Simulation summary

Task: estimate the DFT-HSE06 result for ordered KCu<sub>2</sub>NbTe<sub>0.5</sub>Se<sub>3.5</sub> in P1, No. 1 (middle pair).
Answer: shortest Te–Te distance 5.024 Å

Task: estimate the DFT-r2SCAN result for K8Au2TeCl5 in Fmm2 (close pair).
Answer: shortest Te–Te distance 2.799 Å

Task: estimate the DFT-HSE06 result for Hg<sub>6</sub>Zn<sub>3</sub>TeS<sub>5</sub>Se<sub>3</sub> in P1, No. 1 (close pair).
Answer: shortest Te–Te distance 3.995 Å